Calculated properties

r²SCAN+rVV10 predicts that a shorted capacitor of polar (Pca21) Hf0.5Zr0.5O2 (001) between Ta-ended TaN(111) electrodes (8 cation planes thick, ordered alloy, rock-salt TaN strained to fit the film, abrupt single-domain model, polarization counted from cubic fluorite, with 1/2 O removed and 1/2 F added for each outermost cation at its top interface, polarized away from the top interface, at the interface that the polarization points away from) (remark: not checked against measurements) has a density of atomic contacts across the interface between film-side O and electrode-side Ta of 10.1 per nm², a shortest O(film)–Ta(electrode) distance of 2.08 Å, a mean contact distance d(O_film–Ta_electrode) of 2.17 Å, a density of atomic contacts across the interface between film-side F and electrode-side Ta of 6.3 per nm², a shortest F(film)–Ta(electrode) distance of 2.09 Å and a mean contact distance d(F_film–Ta_electrode) of 2.31 Å.

DFT-PBEsol gives the Σ3 (112)[11̄0] symmetric tilt grain boundary in fluorite CoSi₂ with W at the Co site (0.96 solute atoms per nm²) (remark: not checked against measurements) a segregation energy at the most favorable site relative to the corresponding bulk CoSi₂ site, negative if segregating of -1.08 eV.

rev-vdW-DF2 gives bilayer BN (0° twist, sliding from Ab Bc to Ab Ca) (under a vertical pressure of 4 GPa, sites lettered from the bottom, anions in capitals) (remark: not checked against measurements) an interlayer shear strength of 565 MPa.

DFT-HSE06 gives the P(In)–Se(P) complex in InP (indium phosphide) (in its lowest form at each charge) a defect relaxation volume in charge state +1 at E_F = E_VBM of -0.4 Å3, a defect relaxation volume in charge state +1 at E_F = E_CBM of 13.8 Å3, a gradient of formation energy against tensile biaxial strain, (001) plane, charge +1, p-type limit (E_F at VBM) of 2 meV/%, a minimum ∂E_form/∂ε over orientations, uniaxial tension along [110] with lateral relaxation, charge state +1, Fermi level at E_v of -57 meV/% and a strain coefficient of the formation energy (tension positive) for uniaxial loading along [110] with free lateral relaxation, most positive over orientations, charge +1, Fermi level at E_V of 59 meV/%.

transition-state theory on PBEsol gives an adsorbed Ag monomer at a type-B step (triangular microfacet) on Rh(111) (remark: the same calculation in r2SCAN+rVV10 missed its lab check on barriers; the prefactor is assumed, and may be tenfold off) a k_ex,down per path (T = 25 °C) of 0.00016 s⁻¹, a k_ex,down per path (T = 100 °C) of 0.25 s⁻¹, a k_ex,down per path (T = 250 °C) of 1100 s⁻¹ and a k_ex,down per path (T = 400 °C) of 120000 s⁻¹.

LAK on r²SCAN geometries gives a Zn atom (bonded to 4 O; 3.09 Å from the defect) at an O vacancy holding one H (charge -1; as H on metal; the missing O was bonded to 1 Ga and 3 Zn; nearest metals Ga at 1.7 Å, Zn at 1.8 Å, Zn at 2.3 Å, Zn at 2.6 Å and Zn at 3.1 Å) in amorphous gallium zinc oxide with an atomic Ga:Zn ratio of 1:5 (remark: such values missed their lab check; a learned potential made the glass; it may ionize in a larger cell; metals trap two of the electrons, and in HSE06 such forms are almost never as stable as charge +1) a QCC C_Q for Zn-67 of 18.6 MHz.

DFT-r2SCAN gives the Mo(In)–Oᵢ complex in c-indium oxide (charge +1, C1 symmetry, local vibrational mode: the 5th highest of 6, mostly of atoms other than the defect's O) (remark: may lie within the host's longitudinal optical band) a fraction of the mode's kinetic energy on one O atom 2.50 Å from the defect O atom of 0.24, a mode KE fraction on one nearby O of 0.20, a fraction of the mode's kinetic energy on one O atom 2.31 Å from the defect O atom of 0.07, a KE(defect O)/KE(mode) of 0.07 and a fraction of the mode's kinetic energy on one O atom 2.58 Å from the defect O atom of 0.02.

HSE06 ΔSCF on r²SCAN+rVV10 geometries gives a surface N atom (bonded to 3 Al, and to Zr of the adsorbate; 0.1 Å above the adsorbate-free surface's top heavy atom) beside reacted ZrCp(NMe2)3 (split into C9H17N2Zr (on Al and N) and C2H6N (on Al)) on clean AlN(101̄0) surface (coverage 0.59 per nm²) (remark: its lab check passed, but had no case like this; other products may be lower) a N 1s binding energy (referenced to the vacuum level of the adsorbate-free surface, calibrated to one measured line) of 401.57 eV and a N 1s chemical shift referenced to the substrate's own N 1s line of 0.45 eV.

optB88-vdW on rev-vdW-DF2 geometries predicts that an ordered monolayer of the phosphonic acid C12H27O3P (R-PO(OH)2 → RPO3* + H2, R = dodecyl) on bare Ni(111) (4.81 molecules per nm², 1 per cell) (remark: not checked against measurements) has a SAM formation energy per molecule vs the unfunctionalized surface and gas-phase precursor (negative if exothermic) of -2.18 eV.

HSE06 on r²SCAN geometries gives V on Si's site at the C core of the 90° Shockley partial in SiC (F-43m) (Burgers vector 1/6⟨112⟩, line along ⟨110⟩, glide plane (111), core structure: glide set, with the double-period reconstruction, one defect per 12.3 Å of line) (remark: the same calculation in r2SCAN missed its lab check in Si) a defect–dislocation interaction energy, attraction counted as positive, Fermi energy 0.55 eV above the valence band edge of 0.51 eV and a defect–dislocation interaction energy, attraction counted as positive, Fermi energy 2.23 eV above the valence band edge of 1.10 eV.

RPBE at r²SCAN's lattice predicts that C on O's site next to La on Zr's site in HfZrO4 (Pc) (polar orthorhombic phase, Hf and Zr in alternate (001) planes, charge +1, at a 4-fold site of O, C1 symmetry) (remark: the structure may be metastable in r2SCAN) has an average C–O bond length over 2 bonds to the defect C of 1.512 Å.

DFT-r2SCAN gives migration of the boron interstitial in Mo₃Al (Pm3̄n) (at the highest saddle for diffusion in three dimensions, B next to 3 Mo and 2 Al) a closest B-Mo contact of 1.97 Å, a closest B-Al contact of 2.18 Å, a distance from B to the nearest ideal Mo lattice site of 1.52 Å and a B jump distance of 1.25 Å.

r²SCAN on HSE06 geometries predicts that Os on Al's site in α-Al2O3 (R-3c) (charge +2, spin 3/2, about C3 symmetry, nucleus: Al with 6 O at 1.82 to 2.03 Å, 3.6 Å from the atom with the most spin, mean of 3 alike) has an aluminum-27 nuclear quadrupole coupling eQV_zz/h of 3.66 MHz and an atomic spin population (Voronoi partitioning) of 0.005 electrons.

RPBE gives Fe segregated at the Σ5 (310)[001] symmetric tilt grain boundary in fcc Cu (one solute atom per 0.81 nm²) (remark: only its sign in r2SCAN was checked against measurements) a Rice-Wang embrittlement energy per solute atom, signed negative for embrittlers and positive for cohesion enhancers, solute not redistributed after cleavage of 0.45 eV.

DD-PBE0 on HSE06 geometries gives the C(O)–Hf(Zr) complex in monoclinic zirconia (charge +3, spin 1/2, on the O site with 3 Zr at a mean 2.09 Å, about C1 symmetry, nucleus: Zr with 7 O at 2.09 to 2.23 Å, 2.92 Å from the atom with the most spin) (remark: the isotropic part is numerically unsure by about 3 MHz; the isotropic part lacks core polarization) a ⁹¹Zr Fermi contact term A_iso of -7.83 MHz.

DFT-PBEsol gives the band of the bend of OH bonded to Ga (mixed with the rock of CH3 bonded to Si; the lower in wavenumber of 2 such; 2 modes per cell) at the reacting site after the step O-H* + SiMe3(NMe2) → O-SiMe3* + HNMe2 on GaAs(110), with one OH on each top Ga and one H on each top As (1.4 nm² cell) (remark: the product may have lower forms) a harmonic band position averaged over modes with intensities as weights of 825 1/cm.